Simulation summary

r²SCAN+rVV10 predicts that Fm-3m Pt(110) on F-43m CuBr(110) has a minimum atom–atom distance between film and substrate of 2.47 Å and an interfacial dipole energy of 0.47 eV.